Calculated properties

CaAs2O6 (P-31m)
functional: MACE-MPA-0+D3(BJ) (machine-learned potential)
atomic volume: 11.7 Å^3/atom